Formula & Case & Theory & Remark & Result \\
\hline
a-InGaZnO (In:Ga:Zn = 10:1:1) & O atom (bonded to 2 In and 1 Ga; to 3 In and 1 Ga without the defect; 1.56 Å from the defect) at an O vacancy (charge +2; the missing O was bonded to 2 In and 1 Ga; nearest metals Ga at 1.3 Å, In at 2.4 Å, In at 2.5 Å, Zn at 2.9 Å and In at 3.3 Å) & DFT-r2SCAN & such values missed their lab check; a learned potential made the glass; includes a lasting rearrangement of the glass & quadrupole coupling C_Q of ¹⁷O 4.13 MHz; field-gradient asymmetry η 0.88 \\
amorphous GaZnO_x (Ga/Zn = 2/1) & O atom (bonded to 2 Ga and 1 Zn; 2.89 Å from the defect) at an O vacancy (charge 0; the missing O was bonded to 2 Ga and 1 Zn; nearest metals Ga at 1.5 Å, Ga at 1.6 Å, Zn at 2.4 Å, Zn at 3.1 Å and Ga at 3.2 Å) & LAK on r2SCAN geometries & such values missed their lab check; a learned potential made the glass & quadrupole coupling C_Q of ¹⁷O 4.68 MHz \\
amorphous GaZnO_x (Ga/Zn = 5/1) & O atom (bonded to 3 Ga; 2.82 Å from the defect) at an O vacancy (charge 0; the missing O was bonded to 2 Ga and 1 Zn; nearest metals Ga at 1.4 Å, Ga at 1.6 Å, Zn at 2.3 Å, Ga at 2.8 Å and Ga at 3.2 Å) & HSE06 on r2SCAN geometries & such values missed their lab check; a learned potential made the glass & quadrupole coupling C_Q of ¹⁷O 5.35 MHz \\
a-InGaZnO (In:Ga:Zn = 1:1:2) & O atom (bonded to 2 Ga and 1 Zn; 3.12 Å from the defect) at an O vacancy (charge +2; the missing O was bonded to 1 In and 2 Zn; nearest metals Zn at 2.0 Å, Zn at 2.4 Å, In at 2.7 Å, Ga at 3.1 Å and Ga at 3.5 Å) & DFT-r2SCAN & such values missed their lab check; a learned potential made the glass & quadrupole coupling C_Q of ¹⁷O 5.50 MHz; field-gradient asymmetry η 0.42 \\
amorphous In-Ga-Zn oxide (In:Ga:Zn = 1:2:1) & O atom (bonded to 1 In and 3 Zn; 3.89 Å from the defect) at interstitial H (charge +1; as a hydroxyl; nearest metals Ga at 2.3 Å, In at 2.6 Å, Ga at 2.8 Å, Ga at 2.8 Å and Ga at 2.9 Å) & LAK on r2SCAN geometries & such values missed their lab check; a learned potential made the glass & quadrupole coupling C_Q of ¹⁷O -2.37 MHz \\
a-InGaZnO (In:Ga:Zn = 3:2:1) & O atom (bonded to 3 In and 1 Zn at 2.11 to 2.32 Å), defect-free, quenched sample 3 & HSE06 on r2SCAN geometries & such values missed their lab check; a learned potential made the glass & quadrupole coupling C_Q of ¹⁷O -3.38 MHz \\
amorphous InGaO_x (In/Ga = 1/2) & O atom (bonded to 1 In and 2 Ga at 1.85 to 2.13 Å), defect-free, quenched sample 6 & DFT-r2SCAN & such values missed their lab check; a learned potential made the glass & quadrupole coupling C_Q of ¹⁷O 4.83 MHz; field-gradient asymmetry η 0.59 \\
amorphous InZnO_x (In/Zn = 1/5) & O atom (bonded to 4 Zn; 2.71 Å from the defect) at interstitial H (charge +1; as a hydroxyl; nearest metals Zn at 2.2 Å, Zn at 2.4 Å, Zn at 2.6 Å, Zn at 2.7 Å and In at 2.8 Å) & HSE06 on r2SCAN geometries & such values missed their lab check; a learned potential made the glass & quadrupole coupling C_Q of ¹⁷O -2.86 MHz \\
amorphous InZnO_x (In/Zn = 1/3) & O atom (bonded to 1 In and 3 Zn; 3.26 Å from the defect) at an O vacancy holding one H (charge +1; as H on metal; the missing O was bonded to 4 Zn; nearest metals Zn at 1.9 Å, Zn at 2.0 Å, Zn at 2.0 Å, Zn at 3.0 Å and Zn at 3.5 Å) & DFT-r2SCAN & such values missed their lab check; a learned potential made the glass & quadrupole coupling C_Q of ¹⁷O 2.98 MHz; field-gradient asymmetry η 0.46 \\
amorphous In-Zn oxide (In:Zn = 5:1) & O atom (bonded to 4 In at 2.07 to 2.36 Å) (the higher in coupling of 2 such), defect-free, quenched sample 3 & HSE06 on r2SCAN geometries & such values missed their lab check; a learned potential made the glass; the sign means little, as η is near 1 & quadrupole coupling C_Q of ¹⁷O 2.46 MHz \\
amorphous InGaO_x (In/Ga = 1/5) & O atom (bonded to 3 Ga; 2.81 Å from the defect) at an O vacancy with one H 2.8 Å away (charge -1; as H on metal; the missing O was bonded to 3 Ga; the metals nearest to the vacant site are Ga at 1.5 Å, Ga at 1.7 Å, Ga at 2.2 Å, Ga at 3.2 Å and Ga at 3.3 Å) & DFT-r2SCAN & such values missed their lab check; a learned potential made the glass; metals trap two of the electrons, and in HSE06 such forms are almost never as stable as charge +1 & quadrupole coupling C_Q of ¹⁷O -3.18 MHz; field-gradient asymmetry η 0.80 \\
a-InGaZnO (In:Ga:Zn = 4:1:1) & O atom (bonded to 3 In and 1 Ga; 2.63 Å from the defect) at an O vacancy (charge 0; the missing O was bonded to 2 In, 1 Ga and 1 Zn; nearest metals Zn at 1.7 Å, Ga at 1.7 Å, In at 2.4 Å, In at 2.4 Å and Ga at 3.3 Å) & HSE06 on r2SCAN geometries & such values missed their lab check; a learned potential made the glass & quadrupole coupling C_Q of ¹⁷O 2.47 MHz \\
a-InGaZnO (In:Ga:Zn = 5:1:6) & O atom (bonded to 2 In and 1 Ga at 1.85 to 2.10 Å), defect-free, quenched sample 7 & HSE06 on r2SCAN geometries & such values missed their lab check; a learned potential made the glass & quadrupole coupling C_Q of ¹⁷O 6.08 MHz \\
amorphous In-Ga-Zn oxide (In:Ga:Zn = 2:1:2) & O atom (bonded to 1 In, 1 Ga and 1 Zn; 3.68 Å from the defect) at interstitial H (charge +1; as a hydroxyl; nearest metals Zn at 2.5 Å, In at 2.7 Å, Zn at 2.7 Å, In at 2.8 Å and In at 3.5 Å) & DFT-r2SCAN & such values missed their lab check; a learned potential made the glass; includes a lasting rearrangement of the glass & quadrupole coupling C_Q of ¹⁷O 4.57 MHz; field-gradient asymmetry η 0.78 \\
a-Ga₂O₃ & O atom (bonded to 3 Ga; 3.93 Å from the defect) at an O vacancy holding two H (charge +2; as one H on metal and a hydroxyl; the missing O was bonded to 3 Ga; nearest metals Ga at 1.7 Å, Ga at 2.1 Å, Ga at 2.9 Å, Ga at 3.3 Å and Ga at 3.4 Å) & LAK on r2SCAN geometries & such values missed their lab check; a learned potential made the glass & quadrupole coupling C_Q of ¹⁷O 5.52 MHz \\
a-InGaZnO₄ & O atom (bonded to 2 In and 1 Ga; 3.09 Å from the defect) at an O vacancy with one H 2.2 Å away (charge -1; as H on metal; the missing O was bonded to 1 In, 1 Ga and 1 Zn; the metals nearest to the vacant site are In at 1.6 Å, Ga at 1.7 Å, Zn at 2.5 Å, Zn at 2.7 Å and Ga at 3.7 Å) & DFT-r2SCAN & such values missed their lab check; a learned potential made the glass; metals trap two of the electrons, and in HSE06 such forms are almost never as stable as charge +1 & quadrupole coupling C_Q of ¹⁷O 4.84 MHz; field-gradient asymmetry η 0.33 \\
amorphous In-Zn oxide (In:Zn = 2:1) & O atom (bonded to 4 In; 3.02 Å from the defect) at an O vacancy (charge +2; the missing O was bonded to 3 In and 1 Zn; nearest metals In at 2.3 Å, In at 2.3 Å, In at 2.6 Å, Zn at 2.7 Å and In at 3.3 Å) & LAK on r2SCAN geometries & such values missed their lab check; a learned potential made the glass; includes a lasting rearrangement of the glass & quadrupole coupling C_Q of ¹⁷O 3.41 MHz \\
amorphous InZnO_x (In/Zn = 1/2) & O atom (bonded to 3 In and 1 Zn at 1.98 to 2.26 Å), defect-free, quenched sample 3 & DFT-r2SCAN & such values missed their lab check; a learned potential made the glass & quadrupole coupling C_Q of ¹⁷O -2.44 MHz; field-gradient asymmetry η 0.39 \\
amorphous GaZnO_x (Ga/Zn = 1/1) & O atom (bonded to 2 Ga and 1 Zn; to 2 Ga and 2 Zn without the defect; 3.60 Å from the defect) at interstitial H (charge +1; as a hydroxyl; nearest metals Zn at 2.4 Å, Zn at 2.4 Å, Zn at 2.6 Å, Ga at 2.7 Å and Zn at 2.7 Å) & HSE06 on r2SCAN geometries & such values missed their lab check; a learned potential made the glass; includes a lasting rearrangement of the glass & quadrupole coupling C_Q of ¹⁷O 4.52 MHz \\
amorphous GaZnO_x (Ga/Zn = 1/2) & O atom (bonded to 4 Zn; 3.17 Å from the defect) at an O vacancy (charge +2; the missing O was bonded to 1 Ga and 3 Zn; nearest metals Zn at 2.1 Å, Zn at 2.3 Å, Zn at 2.5 Å, Ga at 3.1 Å and Zn at 3.3 Å) & DFT-r2SCAN & such values missed their lab check; a learned potential made the glass; includes a lasting rearrangement of the glass & quadrupole coupling C_Q of ¹⁷O 1.23 MHz; field-gradient asymmetry η 0.84 \\
a-InGaZnO (In:Ga:Zn = 3:1:1) & O atom (bonded to 3 In; 2.27 Å from the defect) at an O vacancy (charge +2; the missing O was bonded to 3 In and 1 Zn; nearest metals Zn at 2.1 Å, In at 2.3 Å, In at 2.4 Å, In at 2.6 Å and Ga at 3.8 Å) & LAK on r2SCAN geometries & such values missed their lab check; a learned potential made the glass & quadrupole coupling C_Q of ¹⁷O 5.25 MHz \\
a-InGaZnO (In:Ga:Zn = 1:3:2) & O atom (bonded to 2 Ga and 1 Zn; 2.68 Å from the defect) at an O vacancy holding two H (charge +2; as one H on metal and a hydroxyl; the missing O was bonded to 2 Ga and 2 Zn; nearest metals Zn at 1.5 Å, Ga at 1.9 Å, Zn at 2.2 Å, Ga at 2.3 Å and Ga at 3.3 Å) & DFT-r2SCAN & such values missed their lab check; a learned potential made the glass & quadrupole coupling C_Q of ¹⁷O 2.97 MHz; field-gradient asymmetry η 0.74 \\
a-InGaZnO (In:Ga:Zn = 2:1:1) & O atom (bonded to 2 In, 1 Ga and 1 Zn; 3.98 Å from the defect) at interstitial H (charge +1; as a hydroxyl; nearest metals Zn at 2.5 Å, In at 2.6 Å, Zn at 2.7 Å, Ga at 2.9 Å and Zn at 2.9 Å) & DFT-r2SCAN & such values missed their lab check; a learned potential made the glass; includes a lasting rearrangement of the glass & quadrupole coupling C_Q of ¹⁷O 2.70 MHz; field-gradient asymmetry η 0.20 \\
a-InGaZnO (In:Ga:Zn = 1:4:1) & O atom (bonded to 2 Ga and 1 Zn; 3.19 Å from the defect) at interstitial H (charge +1; as a hydroxyl; nearest metals Zn at 2.4 Å, Ga at 2.6 Å, In at 2.7 Å, Ga at 2.9 Å and Ga at 3.3 Å) & DFT-r2SCAN & such values missed their lab check; a learned potential made the glass & quadrupole coupling C_Q of ¹⁷O 5.41 MHz; field-gradient asymmetry η 0.49 \\